DFT results

monoclinic MnFe3Ga2 [C2/c]
functional: r²SCAN
theoretical density: 7.97 g/cm^3
formation energy ΔEcp relative to the most competing phases: 76 meV/atom
atomization energy per atom: 3.90 eV per atom
Fermi-level density of states: 0.38 per eV per atom

Cs3Ga2SiAsTe5 [P-1]
functional: r2SCAN+rVV10
theoretical density: 4.63 g/cm^3
formation energy ΔEcp relative to the most competing phases: 58 meV/atom
atomization energy per atom: 3.15 eV per atom

α-copper gallium oxide
functional: r²SCAN
theoretical density: 6.30 g/cm^3
formation energy ΔEcp relative to the most competing phases: -12 meV/atom
atomization energy per atom: 4.61 eV per atom
expt.: density 6.034 g/cm³ (X-ray)

orthorhombic CsSi17P3 [Pmmn]
functional: r2SCAN+rVV10
theoretical density: 2.59 g/cm^3
formation energy ΔEcp relative to the most competing phases: 13 meV/atom
atomization energy per atom: 4.57 eV per atom

Ag15Hg2Al15O32 [Cm]
functional: r²SCAN
theoretical density: 6.74 g/cm^3
formation energy ΔEcp relative to the most competing phases: 40 meV/atom
atomization energy per atom: 4.98 eV per atom

tetragonal CsRbAuTl2In4 [I4mm]
functional: r2SCAN+rVV10
theoretical density: 7.41 g/cm^3
formation energy ΔEcp relative to the most competing phases: 27 meV/atom
atomization energy per atom: 2.53 eV per atom
Fermi-level density of states: 0.36 per eV per atom

monoclinic sodium antimonite (NaSbO2) [C2/c]
functional: r²SCAN
theoretical density: 4.12 g/cm^3
atomization energy per atom: 3.91 eV per atom

monoclinic Ni6Cd3Sn2 [C2/m]
functional: r²SCAN
theoretical density: 8.92 g/cm^3
formation energy ΔEcp relative to the most competing phases: 61 meV/atom
atomization energy per atom: 3.47 eV per atom
Fermi-level density of states: 0.46 per eV per atom

Cs8K4LiAg5BiTa5Te24 [F222]
functional: r2SCAN+rVV10
theoretical density: 5.29 g/cm^3
atomization energy per atom: 3.50 eV per atom

monoclinic NbSe2Br2 [C2/m]
functional: r2SCAN+D4
theoretical density: 5.20 g/cm^3
formation energy ΔEcp relative to the most competing phases: -15 meV/atom

Ag [P2/m], no spin
functional: r2SCAN+rVV10
theoretical density: 9.76 g/cm^3
atomization energy per atom: 3.09 eV per atom
Fermi-level density of states: 0.26 per eV per atom
expt.: Ag (cubic, Fm-3m): density 10.49 g/cm³; Ag (fcc, Fm-3m): cohesive energy 2.97 eV per atom

orthorhombic Sr5Nb2O10 [C222_1]
functional: r²SCAN
theoretical density: 4.95 g/cm^3
formation energy ΔEcp relative to the most competing phases: 46 meV/atom
atomization energy per atom: 6.07 eV per atom

monoclinic Ba2ZnGaAsO3 [P2_1/c]
functional: r²SCAN
theoretical density: 6.02 g/cm^3
formation energy ΔEcp relative to the most competing phases: 1 meV/atom
atomization energy per atom: 4.51 eV per atom

Hf7Nb2C8As2 [P-3m1]
functional: r2SCAN+rVV10
theoretical density: 11.05 g/cm^3
formation energy ΔEcp relative to the most competing phases: 70 meV/atom
atomization energy per atom: 7.68 eV per atom
Fermi-level density of states: 0.37 per eV per atom

hexagonal Sc4AlN3 [P6_3/mmc]
functional: r²SCAN
theoretical density: 3.76 g/cm^3
formation energy ΔEcp relative to the most competing phases: 38 meV/atom
atomization energy per atom: 5.99 eV per atom
Fermi-level density of states: 0.25 per eV per atom

Mg4Se3S [Pm-3m]
functional: r2SCAN+rVV10
theoretical density: 3.88 g/cm^3
formation energy ΔEcp relative to the most competing phases: 16 meV/atom
atomization energy per atom: 3.82 eV per atom

Ti3Tl2B4 [R-3m]
functional: r²SCAN
theoretical density: 8.50 g/cm^3
atomization energy per atom: 5.45 eV per atom
Fermi-level density of states: 0.474 per eV per atom

cubic NaCuS [P2_13]
functional: GGA-PBEsol
theoretical density: 3.57 g/cm^3
formation energy ΔEcp relative to the most competing phases: 57 meV/atom

RbGaSe3 [R-3]
functional: r2SCAN+rVV10
theoretical density: 4.25 g/cm^3
formation energy ΔEcp relative to the most competing phases: 62 meV/atom
atomization energy per atom: 3.25 eV per atom

trigonal Sr2OF2 [P-3m1]
functional: r²SCAN
theoretical density: 4.60 g/cm^3
formation energy ΔEcp relative to the most competing phases: 53 meV/atom
atomization energy per atom: 5.32 eV per atom

rhombohedral Rb2Sr3Si4Te4O24 [R-3]
functional: r2SCAN+rVV10
theoretical density: 4.91 g/cm^3
formation energy ΔEcp relative to the most competing phases: 35 meV/atom
atomization energy per atom: 5.09 eV per atom

rhombohedral NaTi5O4 [R3m]
functional: r2SCAN+rVV10
theoretical density: 4.75 g/cm^3
formation energy ΔEcp relative to the most competing phases: 46 meV/atom
atomization energy per atom: 6.00 eV per atom
Fermi-level density of states: 0.34 per eV per atom

monoclinic thallium metavanadate (TlVO3) [C2/c]
functional: r²SCAN
theoretical density: 5.61 g/cm^3
atomization energy per atom: 5.15 eV per atom
expt.: TlVO3 (Pbcm): density 6.09 g/cm³ (290 K)

rhombohedral Gd2NH [R-3m]
functional: r²SCAN
theoretical density: 8.84 g/cm^3
formation energy ΔEcp relative to the most competing phases: 68 meV/atom
atomization energy per atom: 4.89 eV per atom
Fermi-level density of states: 0.52 per eV per atom

CsNbTeO6 [Ima2]
functional: r²SCAN
theoretical density: 5.39 g/cm^3
formation energy ΔEcp relative to the most competing phases: -75 meV/atom
atomization energy per atom: 5.02 eV per atom

K2ZnZrSeS3 [Cm]
functional: r²SCAN
theoretical density: 3.51 g/cm^3
formation energy ΔEcp relative to the most competing phases: 30 meV/atom
atomization energy per atom: 4.01 eV per atom

Ca20Si8O33(CO3)3 [P1]
functional: r²SCAN
theoretical density: 2.97 g/cm^3
formation energy ΔEcp relative to the most competing phases: 30 meV/atom
atomization energy per atom: 6.14 eV per atom

trigonal Pt14Te25 [P3]
functional: r2SCAN+rVV10
theoretical density: 10.38 g/cm^3
formation energy ΔEcp relative to the most competing phases: 26 meV/atom
atomization energy per atom: 4.20 eV per atom
Fermi-level density of states: 0.30 per eV per atom

CsPt4Sn4 [P4/mmm], no spin
functional: r²SCAN
theoretical density: 11.43 g/cm^3
atomization energy per atom: 4.34 eV per atom
Fermi-level density of states: 0.414 per eV per atom

tetragonal Er8Os5Cu3 [P4/mmm]
functional: r²SCAN
theoretical density: 13.46 g/cm^3
formation energy ΔEcp relative to the most competing phases: 51 meV/atom
Fermi-level density of states: 0.40 per eV per atom

hexagonal ZnTa15Si6N24 [P-62m]
functional: r²SCAN
theoretical density: 10.78 g/cm^3
atomization energy per atom: 6.94 eV per atom
Fermi-level density of states: 0.081 per eV per atom

tetragonal Ti4Bi3O2 [P4/mmm], no spin
functional: r²SCAN
theoretical density: 7.26 g/cm^3
atomization energy per atom: 4.73 eV per atom
Fermi-level density of states: 0.827 per eV per atom